Simulation summary

With r2SCAN with semicore states, we obtain for a Zn atom (bonded to 4 O at 1.96 to 2.07 Å) in gallium zinc oxide (amorphous, 5 Ga per 1 Zn) (pristine structure from quench run 8) (remark: such values missed their lab check; a learned potential made the glass; the sign means little, as η is near 1) a ⁶⁷Zn quadrupolar coupling constant C_Q of 19.2 MHz.
With G0W0@ωB97X-D3(BJ)//ωB97X-D3(BJ), we obtain for gaseous SiF3(NH3) (name: amminetrifluorosilicon) (remark: not checked against measurements) a binding energy of the occupied level numbered 7 from the HOMO, degenerate sets counted once of 15.6 eV, a binding energy of the occupied level numbered 8 from the HOMO, degenerate sets counted once of 16.3 eV, a binding energy of the occupied level numbered 9 from the HOMO, degenerate sets counted once of 16.8 eV, a binding energy of the occupied level numbered 10 from the HOMO, degenerate sets counted once of 17.1 eV, a binding energy of the occupied level numbered 11 from the HOMO, degenerate sets counted once of 17.2 eV and a binding energy of the occupied level numbered 12 from the HOMO, degenerate sets counted once of 18.7 eV.
With HISS, we obtain for a Si-site vacancy close to the SiO2/4H-SiC interface, model 4 with SiO2 on both polar faces (1.3 Å into the 4H-SiC from interface 2, the C face, (000-1), of 4H-SiC against SiO2, at a site bonded to 4 C, Fermi level at the VBM of 4H-SiC, against Si) (remark: one site in one model; the defect moves or rebonds away from this site; includes a wider rearrangement of the stack; not converged with the cell's size; not checked against measurements) a formation energy for a defect charge of +1 of 1.45 eV.
Calculations on thermal ALD of TiSi2 on Si/Ti-terminated C54-TiSi2(131) (axes a < b < c) from Ti(C6H6)2, then Si3H8 (doses: 10 Pa for 2 s then 100 Pa for 10 s, with 5 s purges) with a mean-field microkinetic model on RPBE//rev-vdW-DF2 (worse than guessing on published processes) (remark: this model missed its lab check; the model has no sink for the precursor's carbon, so any that stays limits growth; saturation is unsure, as dense layers rebuild the surface; no growth of TiSi2; that may be false, as this functional puts deposition too far uphill) yield a net per-cycle Si growth at 400 °C of 0.00 atoms/nm² and a net per-cycle Ti growth at 400 °C of 0.00 atoms/nm².
Calculations on the reaction Si2H6(g) → SiH3* + SiH3* (dissociative adsorption; SiH3 goes to the Ge atom and SiH3 to the Ga atom) at the two atoms of one dimer (bare Ge and bare Ga) on otherwise H-passivated Ge(001)-2×1 surface (2.56 nm² supercell) with transition-state theory on rev-vdW-DF2//r2SCAN+rVV10 (remark: r2SCAN+rVV10 missed its lab check on barriers) yield a log10(rate/s⁻¹) per free site from the gas at 1 Torr, 300 °C of -0.5, a log10(rate/s⁻¹) per free site from the gas at 1 Torr, 400 °C of -0.1, a log10(rate/s⁻¹) per free site from the gas at 1 Torr, 500 °C of 0.2, a log10 of the surface reaction rate constant in s⁻¹, starting from the adsorbed state, at 300 °C of 7.3, a log10 of the surface reaction rate constant in s⁻¹, starting from the adsorbed state, at 400 °C of 8.0 and a log10 of the surface reaction rate constant in s⁻¹, starting from the adsorbed state, at 500 °C of 8.6.
Calculations on a nitrogen-on-oxygen substitution adjacent to lithium at an interstitial site in zincite (ZnO) (charge 0, Cs symmetry, atom: the defect's Li, with 2 O, 1 N and 6 Zn as neighbours) with r2SCAN meta-GGA yield a highest single-atom vibrational wavenumber with all other atoms frozen of 557 cm⁻¹, a ν̃_E (intermediate-stiffness axis, all other atoms fixed) of 518 cm⁻¹ and a single-atom vibrational frequency in the softest direction with all other atoms frozen of 407 cm⁻¹.
With LAK on r2SCAN geometries, we obtain for GaAs (F-43m) with Pb on 1.56% of the Ga sites (3.4×10²⁰ cm⁻³) (periodic array of neutral dopants, at the undoped r2SCAN lattice, no spin-orbit coupling) (remark: not checked against measurements; a negative gap means that bands overlap; its carriers are neither clearly free nor bound) a calculated lowest unoccupied minus highest occupied band energy in the doped supercell over the k-point set of -0.076 eV.
Calculations on gaseous Ir(PH2)F5 with r2SCAN-D4//ωB97X-D3(BJ) (remark: spin-contaminated; a ground state's spin is unsure; a species has a lower, rearranged form; strong spin-orbit coupling is left out) yield an energy of the quartet relative to the doublet of -6.1 kJ/mol.
With optB88-vdW//rev-vdW-DF2, we obtain for CH3CH2OH* → CH3CH2O* + H* on acac-precovered Ir(111) (3.1 acac/nm²) (1.61 nm² cell, acac: acetylacetonate) (remark: the same calculation in rev-vdW-DF2 missed its lab check on clean surfaces' barriers; the layer has a lower arrangement that the search missed; the layer rearranges into a lower form than its reference; the search may have missed a lower arrangement of the layer; the clean surface's cell may differ in width) a ΔETS relative to the clean surface (gas-phase reference for both) of 0.40 eV.
Calculations on a Ga atom (bonded to 4 O; 3.34 Å from the defect) at an O vacancy holding two H (charge 0; as two H on metals; the missing O was bonded to 3 Ga; nearest metals Ga at 1.6 Å, Ga at 2.0 Å, Ga at 2.1 Å, Ga at 3.0 Å and Ga at 3.6 Å) in amorphous Ga2O3 with r2SCAN meta-GGA (remark: not checked against measurements; a learned potential made the glass; with the core hole its sign may differ) yield a ΔEB(Ga 1s, initial state) with respect to the pristine-film Ga average of 0.14 eV and an initial-state Ga 1s core-level binding energy shift relative to the same atom in the defect-free structure of -0.08 eV.
With LAK on r2SCAN geometries, we obtain for Si-site P-doped Si3Ge (P-4m2, P/(P+Si) = 1.04%, N_P = 3.8×10²⁰ cm⁻³) (ordered alloy, periodic array of neutral dopants, site next to 4 Si, undoped r2SCAN lattice, site symmetry -42m, no SOC) (remark: not checked against measurements; another form is close in energy, and other methods may prefer it) a band velocity at the Fermi surface normalized to the undoped band's (corrected for the dopant array's band folding) of 1.01, an unfolded spectral weight at the Fermi level of 98 %, a proportion of the band's wavefunction weight on P sites at E = EF of 1.1 % and a Fermi-surface band character from the original atom on the dopant site, before substitution of 0.4 %.
With r2SCAN meta-GGA, we obtain for a Ga atom (bonded to 4 O; 3.59 Å from the defect) at an O vacancy holding one H (charge +1; as H on metal; the missing O was bonded to 1 In, 1 Ga and 1 Zn; nearest metals Zn at 2.0 Å, Ga at 2.0 Å, In at 2.9 Å, Ga at 3.1 Å and Ga at 3.2 Å) in amorphous 1:2:1 indium-gallium-zinc oxide (remark: such values missed their lab check; a learned potential made the glass) a ⁷¹Ga quadrupolar coupling constant C_Q of 9.1 MHz and a quadrupolar asymmetry parameter ηQ of 0.69.
With r2SCAN meta-GGA, we obtain for a Ga atom (neighbours O at 1.83, 1.85, 1.87 and 1.90 Å; nearest metal In at 3.11 Å; 2.25 Å from the defect) at interstitial H (charge +1; as a hydroxyl; nearest metals Ga at 2.2 Å, Ga at 2.4 Å, Zn at 2.5 Å, In at 3.0 Å and In at 3.0 Å) in amorphous 3:2:1 indium-gallium-zinc oxide (remark: not checked against measurements; a learned potential made the glass; without the cell's charged background, about 0.2 eV higher per unit of positive charge; with the core hole its sign may differ) a ΔEB(Ga 1s, initial state) with respect to the pristine-film Ga average of 0.61 eV and an initial-state Ga 1s core-level binding energy shift relative to the same atom in the defect-free structure of 0.40 eV.
Calculations on the band of the Si-O stretch of OH bonded to Si (the higher in wavenumber of 2 such; one mode per cell) at the reacting site after the step O-H* + HfCp(NMe2)3 → O-Hf(C5H5)(NMe2)2* + HNMe2 on α-cristobalite SiO2(101) with 4.9 single silanols per nm² (1.6 nm² cell) with rev-vdW-DF2 (remark: such values missed their lab check in r2SCAN+rVV10; the product may have lower forms) yield a vibrational frequency in the harmonic approximation of 947 cm⁻¹.
With harmonic transition-state theory on optB88-vdW//rev-vdW-DF2, we obtain for the decomposition of surface-bound O2 to 2 surface-bound oxygen atoms on Rh(211) already carrying 7.5 O per nm² (supercell area of 1.07 nm²) (remark: the same calculation in rev-vdW-DF2 missed its lab check on clean surfaces' barriers; the layer rearranges into a higher form than its reference, and a lower one may exist; no saddle, as the path falls straight to the products) a log10 of the backward rate constant in site⁻¹ s⁻¹ at 300 °C and unit coverages of 0.5.
With r2SCAN ΔSCF, we obtain for an In atom (neighbours O at 2.07, 2.11, 2.17 and 2.22 Å; H at 1.88 Å; nearest metal Zn at 3.01 Å; 1.88 Å from the defect) at interstitial H (charge -1; as H on metal; nearest metals In at 1.9 Å, Zn at 2.0 Å, In at 2.2 Å, In at 3.0 Å and In at 3.4 Å) in indium zinc oxide (amorphous, 1 In per 1 Zn) (remark: not checked against measurements; a learned potential made the glass; usually not the lowest form at this charge; includes a lasting rearrangement of the glass; without the cell's charged background, about 0.2 eV higher per unit of positive charge) a ΔBE(In 3d) relative to the In mean in the defect-free film of 0.02 eV.